First-principles data

## Ba-doped SrTiO3 perovskite (3 Ba replacing Sr per 4 f.u.), lowest arrangement found, (001) film at 0% biaxial strain, space group Pm, pseudocubic axes a ≤ b
PBEsol on r²SCAN+rVV10 geometries results
remark: not checked against measurements; for one orientation of the dopants
⟨Z*aa⟩ of Ti: 6.43 e
mean Ti BEC along b: 6.43 e
site-averaged BEC of Ti along c: 6.46 e
⟨Z*aa⟩ of O: -3.06 e
mean O BEC along b: -3.06 e
site-averaged BEC of O along c: -3.07 e

## TiO2 in its anatase form, (101) film, +3% epitaxial strain, C2/m phase, ideal anatase axes
PBEsol on r²SCAN+rVV10 geometries results
remark: not checked against measurements
⟨Z*aa⟩ of Ti: 6.79 e
mean Ti BEC along b: 6.13 e
site-averaged BEC of Ti along c: 5.67 e
⟨Z*aa⟩ of O: -3.40 e
mean O BEC along b: -3.07 e
site-averaged BEC of O along c: -2.84 e

## Ba-doped SrTiO3 perovskite (4 Ba replacing Sr per 8 f.u.), one quasi-random cell, (001) film at 0% biaxial strain, space group Cc, pseudocubic axes a ≤ b
PBEsol on r²SCAN+rVV10 geometries results
remark: not checked against measurements; for one orientation of the dopants
⟨Z*aa⟩ of Ti: 6.70 e
mean Ti BEC along b: 6.70 e
site-averaged BEC of Ti along c: 6.68 e
⟨Z*aa⟩ of O: -3.12 e
mean O BEC along b: -3.12 e
site-averaged BEC of O along c: -3.12 e

## perovskite SrTiO3 with 1 Hf for Ti in 4 formula units, (001) film at -2% biaxial strain, space group P4, pseudocubic axes a ≤ b
PBEsol on r²SCAN+rVV10 geometries results
remark: not checked against measurements; for one orientation of the dopants
⟨Z*aa⟩ of Ti: 6.91 e
mean Ti BEC along b: 6.91 e
site-averaged BEC of Ti along c: 5.89 e
⟨Z*aa⟩ of O: -3.09 e
mean O BEC along b: -3.09 e
site-averaged BEC of O along c: -2.88 e

## (Y, Ta) co-doped anatase TiO2 (1 Y_Ti + 1 Ta_Ti in 8 f.u.), minimum-energy configuration among those examined, symmetry P1, at zero applied stress, ideal anatase axes ordered a ≤ b
PBEsol on r²SCAN+rVV10 geometries results
remark: not checked against measurements
⟨Z*aa⟩ of Ti: 6.27 e
mean Ti BEC along b: 6.17 e
site-averaged BEC of Ti along c: 5.24 e
⟨Z*aa⟩ of Y: 3.84 e
mean Y BEC along b: 4.16 e
site-averaged BEC of Y along c: 4.29 e